Computed values

Calculations on the (111) surface of Sr3In2(PO4)4 (P21/c) with r²SCAN yield a surface energy σ of 0.89 J/m2. With r²SCAN, we obtain for the (310) surface of Y2In3 (P4/mbm) a work function of 3.85 eV. Calculations on the (101) surface plane of CaMgPb (Pnma, #62) with r²SCAN+rVV10 yield a work function of 3.15 eV. With r²SCAN+rVV10, we obtain for the (010) surface of BiCu3S3 (P212121) a surface energy σ of 0.59 J/m2. With r²SCAN, we obtain for a dilute Cu solute in ZrMoN (P4/nmm) an E_sol(Cu) of 1.14 eV, a heat of solution of copper at its solubility limit of 1.14 eV, a relaxation volume of the Cu solute of -3.0 Å^3 and a ΔH_sol(saturation) − ΔH_sol(elemental reference) of 0.00 eV. With r²SCAN, we obtain for K2Nb3F9 (C2/m) a magnetic moment per atom of 0.00 μB/atom. Calculations on the (10-14) surface plane of calcite-type VBO3 (R-3c, #167) with r²SCAN+U yield an ionization potential of 5.82 eV. Calculations on Mg3TeO6 (R-3, #148) with the study of doping limits (r²SCAN, against HSE06's band edges) yield an n-type pinning energy below the CBM of 0.55 eV and a p-type pinning level E_pin − E_VBM of 1.10 eV.